DFT results

## Cu2AlBS4 in P1
SevenNet-0 (machine-learned potential) results
E_f: -0.53 eV atom⁻¹